First-principles data

crystal, system, method, remark, "E_B(C 1s) (adsorbate-free surface E_vac = 0, calibrated to one experimental line) [eV]"
a-SiO2 (4.1 OH/nm²), "C atom (in C5H15N2Si; bonded to 3 H and Si) of the adsorbed product of the step O-H* + SiMe2(NMe2)2 → O-SiMe(NMe2)2* + CH4, adsorbate coverage of 0.69 per nm²", HSE06 ΔSCF on r2SCAN+rVV10 geometries, "its lab check passed, but had no case like this; one small patch, and a learned potential made the glass; the surface is metastable, as it has a lower form; the product may have lower forms", 290.06